{"compound": "CdKCs2Cl5", "space_group": "Ima2", "method": "r2SCAN+rVV10", "net spin moment [μ_B/atom]": 0.00}